At the DFT-HSE06 level, a Ga atom (bonded to 4 O at 1.80 to 1.92 Å; 1.0 Å into the β-Ga2O3 from the interface) in a stack of SiO2 (amorphous) on Ga2O3(001) (β phase) (remark: one small model of the interface) shows a ground-state intrinsic atomic orbital charge q_IAO of Ga of 1.17 e.
At the PBE0-D3(BJ)//ωB97X-D3(BJ) level, the gas-phase dissociation SiH3(StBu) → SiH2(StBu) + H (remark: not checked against measurements) shows an energy required to break the bond at T = 0 K of 3.56 eV.
At the HSE06//r²SCAN+rVV10 level, the reaction HCl(g) → HCl(surface, split or whole) on surface formed by adsorbing HCl on bare AlN(10-10) at an areal density of 3.2 nm⁻² (lateral cell area of 0.93 nm²) (remark: not checked against measurements) shows a mean energy change of the reaction on going from zero to this coverage of -3.31 eV and a mean reaction energy between 2.2 nm⁻² and this coverage of -2.98 eV.
According to RPBE on rescaled r²SCAN geometries, a free-standing 1.85 nm diameter [100] nanowire of IrAl [Pm-3m] (60 atoms per repeat, as Al30Ir30) (remark: this method missed its lab check on elements' work functions) has a work function of 4.29 eV.